First-principles data

- C3Se8 (P-1): rVV10 (remark: without LO-TO splitting) maximum zone-center phonon frequency (no LO-TO splitting) 1406 cm⁻¹
- rhombohedral Ag2HfSeO6 (R3): HSE atomic volume 13.2 Å^3/atom
- rhombohedral MnPd7 (R-3m): r²SCAN D(E) averaged from about 0.4 eV below to about 0.4 eV above EF 1.121 states/eV per atom, spin polarization P close to the Fermi level -12.35 %, maximum local spin moment 4.381 Bohr magnetons
- trigonal Co2BiO6 (P-31m): HSE net magnetic moment μ 0.11 μB/atom
- monoclinic LaLuCu2O5 (Cm), uniaxial strain ∥ [010]: +2.4%: MACE-MPA-0 (machine-learned potential) E(ε) − E(0) 3.764 meV per atom, longitudinal stress in uniaxial tension (+) or compression (−) 3.805 GPa
- PtCo3Ge2 (P-6m2): r²SCAN ΔEf 0.00 eV/atom
- La4NbAs2Te (P2/m): r2SCAN+SOC D(E) averaged from about 0.2 eV below to about 0.2 eV above EF 0.939 states/eV per atom
- tetragonal TiNbN2 (P4/mmm), -1.6% biaxial strain parallel to (001): mBEEF calculated bandgap energy 0.00 eV